Calculated properties

Mn2Hg5Ga (Pbam, orthorhombic)
functional: HSE06 hybrid DFT
remark: not the ground state
net magnetic moment: 0.00 μB per atom

V5Pd (C2/m, monoclinic), -0.75% biaxial strain parallel to (001)
functional: DFT (PBEsol)
volume: 13.1 Å³ per atom

MgNi8 (I4/mmm, tetragonal), ferromagnetic configuration
functional: r2SCAN meta-GGA
net magnetic moment: 0.51 μB per atom

C12H8AgN5O3 (C2)
functional: HSE06+D3
calculated smallest direct gap: 3.349 eV

BaCaRuGaO6 (F-43m, cubic)
functional: DFT (PBEsol)
remark: not the ground state; without LO-TO splitting
highest zone-center phonon frequency: 790 cm⁻¹

BeZn2Se2Te (P3m1)
functional: DFT (PBEsol)
formation energy: -0.57 eV per atom

ScAsS2 (C2/c, monoclinic)
functional: r2SCAN meta-GGA
formation energy: -1.14 eV per atom

1T-niobium(IV) selenide
functional: RPA@r2SCAN
formation energy: -0.90 eV per atom

NbFe4Rh (F-43m, cubic), parallel spin configuration
functional: DFT (PBEsol)
lattice constant a: 6.618 Å
density: 9.607 g/cm³
mean distance to the nearest neighbour: 2.470 Å

CdZnHfSe4 (I-4)
functional: r2SCAN meta-GGA
formation energy: -0.95 eV per atom

Zn2Hg2STe3 (R3m)
functional: DFT (PBEsol)
formation energy: -0.28 eV per atom

Zn4Hg3Se3Te4 (R3m, rhombohedral)
functional: vdW-DF-C09
remark: doubtful: it includes the strain energy of another functional's geometry
formation energy: -0.25 eV per atom